compound & space group & theory & magnetic moment [μ_B/atom] \\
\hline
YAgNiF$_{6}$ & P-31c, #163 & r2SCAN+U & 0.00 \\
NiPd$_{5}$Te & P4/mmm, #123 & DFT-r2SCAN & 0.00 \\
Tl$_{2}$FeCrF$_{6}$ & I4/mmm, #139 & r2SCAN+U & 0.00 \\
KIn2F8 & C2/m & DFT-r2SCAN & 0.09 \\
Pd$_{4}$Pt$_{3}$Ag & C2/m, #12 & DFT-r2SCAN & 0.31 \\
Na3CoCr3Se8 & R-3m & DFT-r2SCAN & 0.55 \\
Sr$_{3}$MgCoO$_{6}$ & C2/c, #15 & r2SCAN+U & 0.09 \\
ScUSe$_{4}$ & P2/m, #10 & r2SCAN+rVV10 & 0.00 \\
K$_{3}$(O$_{2}$)$_{2}$Cl & Immm, #71 & DFT-r2SCAN & 0.25 \\
CsCuOsBr6 & P312 & r2SCAN+rVV10 & 0.22 \\
Bi$_{5}$Ga$_{2}$O$_{12}$ & C2/m, #12 & DFT-r2SCAN & 0.05 \\
Ac$_{5}$U$_{2}$S$_{12}$ & C2/m, #12 & r2SCAN+rVV10 & 0.00 \\
Sr$_{2}$Ni$_{3}$IrGe$_{4}$ & P-4m2, #115 & DFT-r2SCAN & 0.03 \\
Na$_{2}$Mn$_{3}$O$_{7}$ & P-1, #2 & r2SCAN+U & 0.75 \\
TaMn$_{2}$Pd$_{8}$ & C2/m, #12 & DFT-r2SCAN & 0.00 \\
Cs$_{3}$Ag$_{2}$PbCl$_{9}$ & P-3m1, #164 & r2SCAN+rVV10 & 0.00 \\
Rb$_{3}$Ce(BO$_{3}$)$_{2}$ & P-3m1, #164 & r2SCAN+U & 0.08 \\
Ti$_{3}$Fe$_{4}$As$_{4}$ & Pm, #6 & DFT-r2SCAN & 0.00 \\
CaCu5-type YFe$_{5}$ & - & DFT-r2SCAN & 2.03 \\
UScTc$_{2}$ & P4/mmm, #123 & DFT-r2SCAN & 0.06 \\
KPdUSe$_{3}$ & Cmcm, #63 & r2SCAN+rVV10 & 0.00 \\
Sc2Ti2Ge2N & I4/mmm & DFT-r2SCAN & 0.00 \\
Sr$_{2}$ZrTcO$_{6}$ & P4/mmm, #123 & DFT-r2SCAN & 0.00 \\
Ga$_{2}$CrCl$_{8}$ & C2/m, #12 & r2SCAN+U+rVV10 & 0.00 \\